First-principles data

Compound	System	Theory	Remark	Result
amorphous InGaZnO4	O atom (bonded to 3 Zn; to 4 Zn without the defect; 1.76 Å from the defect) at interstitial H (charge -1; as a hydroxyl; nearest metals Zn at 2.4 Å, Zn at 2.4 Å, Zn at 2.4 Å, Zn at 2.9 Å and Zn at 3.0 Å)	LAK on r2SCAN geometries	such values missed their lab check; a learned potential made the glass; metals trap two of the electrons, and in HSE06 such forms are almost never as stable as charge +1; includes a lasting rearrangement of the glass	C_Q (e²qQ/h) of ¹⁷O 3.44 MHz
a-In–Ga–Zn–O with cation ratio In:Ga:Zn = 4:2:3	O atom (bonded to 1 In, 1 Ga and 1 Zn; 2.22 Å from the defect) at interstitial H (charge +1; as a hydroxyl; nearest metals In at 2.6 Å, In at 2.7 Å, Zn at 2.9 Å, In at 3.2 Å and In at 3.3 Å)	HSE06 on r2SCAN geometries	such values missed their lab check; a learned potential made the glass; the sign means little, as η is near 1	C_Q (e²qQ/h) of ¹⁷O 3.81 MHz
am-In2O3	O atom (bonded to 4 In at 2.12 to 2.19 Å), quenched sample no. 3, free of defects	DFT-r2SCAN	such values missed their lab check; a learned potential made the glass	C_Q (e²qQ/h) of ¹⁷O 1.62 MHz; asymmetry parameter η of the electric field gradient tensor 0.60
a-In–Ga–Zn–O with cation ratio In:Ga:Zn = 2:2:1	O atom (bonded to 1 In and 2 Ga; 2.62 Å from the defect) at interstitial H (charge +1; as a hydroxyl; nearest metals Ga at 2.4 Å, Zn at 2.5 Å, Ga at 2.5 Å, Ga at 2.8 Å and In at 2.9 Å)	HSE06 on r2SCAN geometries	such values missed their lab check; a learned potential made the glass; includes a lasting rearrangement of the glass	C_Q (e²qQ/h) of ¹⁷O 5.24 MHz